Computed values

Q: What does r2SCAN give for FeCo2Ir (space group Fm-3m)?
A: The real part of the dielectric constant at a wavelength of 633 nm is -2.0 and the imaginary part of the dielectric constant at a wavelength of 633 nm is 24.

Q: What does r2SCAN give for CaMg2Zn9 (space group R-3m)?
A: The real part of the dielectric constant at a wavelength of 633 nm is -11 and the imaginary part of the dielectric constant at a wavelength of 633 nm is 40.

Task: estimate the r2SCAN result for Sr2Au3ZnGe4 (space group P-4m2).
Answer: real part of the dielectric constant at a wavelength of 633 nm -1.9 and imaginary part of the dielectric constant at a wavelength of 633 nm 11

Q: What does r2SCAN give for Ni6Ga2N (space group P4/mmm)?
A: The real part of the dielectric constant at a wavelength of 633 nm is -0.89 and the imaginary part of the dielectric constant at a wavelength of 633 nm is 14.

Q: What does r2SCAN give for Pd4AgZn5 (space group P4/mmm)?
A: The real part of the dielectric constant at a wavelength of 633 nm is -9.9 and the imaginary part of the dielectric constant at a wavelength of 633 nm is 7.5.

Task: estimate the r2SCAN result for BaPd3Al5 (space group Cmcm).
Answer: real part of the dielectric constant at a wavelength of 633 nm -8.7 and imaginary part of the dielectric constant at a wavelength of 633 nm 10

Q: What does r2SCAN give for CaNi6Sn6 (space group Immm)?
A: The real part of the dielectric constant at a wavelength of 633 nm is 5.0 and the imaginary part of the dielectric constant at a wavelength of 633 nm is 17.

Task: estimate the r2SCAN result for FeRhPt2 (space group Cmmm).
Answer: real part of the dielectric constant at a wavelength of 633 nm -17 and imaginary part of the dielectric constant at a wavelength of 633 nm 31

Task: estimate the r²SCAN+rVV10 result for Y2P (space group R-3m).
Answer: real part of the dielectric constant at a wavelength of 633 nm -0.30 and imaginary part of the dielectric constant at a wavelength of 633 nm 5.8

Q: What does r2SCAN give for PdAs (space group P6_3/mmc)?
A: The real part of the dielectric constant at a wavelength of 633 nm is -15 and the imaginary part of the dielectric constant at a wavelength of 633 nm is 13.

Task: estimate the r2SCAN result for Y6TeSe2S3 (space group C2/m).
Answer: real part of the dielectric constant at a wavelength of 633 nm -6.4 and imaginary part of the dielectric constant at a wavelength of 633 nm 10

Task: estimate the r2SCAN result for ordered Ba0.5Sr0.5Mg (space group Cm).
Answer: real part of the dielectric constant at a wavelength of 633 nm -6.7 and imaginary part of the dielectric constant at a wavelength of 633 nm 9.7

Task: estimate the r2SCAN result for Nb3W (space group Fm-3m).
Answer: real part of the dielectric constant at a wavelength of 633 nm -2.4 and imaginary part of the dielectric constant at a wavelength of 633 nm 21

Task: estimate the r2SCAN result for TbCuAl (space group P-62m).
Answer: real part of the dielectric constant at a wavelength of 633 nm 0.01 and imaginary part of the dielectric constant at a wavelength of 633 nm 19

Task: estimate the r2SCAN result for Pd2AgAl8 (space group C2/m).
Answer: real part of the dielectric constant at a wavelength of 633 nm -2.8 and imaginary part of the dielectric constant at a wavelength of 633 nm 34

Q: What does r2SCAN give for Cs2In7Bi (space group P-4m2)?
A: The real part of the dielectric constant at a wavelength of 633 nm is -2.9 and the imaginary part of the dielectric constant at a wavelength of 633 nm is 20.

Task: estimate the r2SCAN result for BaSrCa2Pd (space group P4/mmm).
Answer: real part of the dielectric constant at a wavelength of 633 nm -6.3 and imaginary part of the dielectric constant at a wavelength of 633 nm 7.2

Q: What does r2SCAN give for La6In5Sb (space group Immm)?
A: The real part of the dielectric constant at a wavelength of 633 nm is -5.3 and the imaginary part of the dielectric constant at a wavelength of 633 nm is 24.

Task: estimate the r2SCAN result for Cu4Au4Zn (space group I4/mmm).
Answer: real part of the dielectric constant at a wavelength of 633 nm -12 and imaginary part of the dielectric constant at a wavelength of 633 nm 5.6

Q: What does r²SCAN+rVV10 give for SnBi2Se (space group P21/m)?
A: The real part of the dielectric constant at a wavelength of 633 nm is -0.31 and the imaginary part of the dielectric constant at a wavelength of 633 nm is 14.

Task: estimate the r2SCAN result for CoPt6Zn (space group P4/mmm).
Answer: real part of the dielectric constant at a wavelength of 633 nm -17 and imaginary part of the dielectric constant at a wavelength of 633 nm 28

Q: What does r2SCAN give for CaNiSn2 (space group P2_1/m)?
A: The real part of the dielectric constant at a wavelength of 633 nm is 0.94 and the imaginary part of the dielectric constant at a wavelength of 633 nm is 13.

Q: What does r2SCAN give for DyNi2P2 (space group I4/mmm)?
A: The real part of the dielectric constant at a wavelength of 633 nm is 2.0 and the imaginary part of the dielectric constant at a wavelength of 633 nm is 13.

Q: What does r2SCAN give for LaCuAu4In2 (space group R-3m)?
A: The real part of the dielectric constant at a wavelength of 633 nm is -8.9 and the imaginary part of the dielectric constant at a wavelength of 633 nm is 17.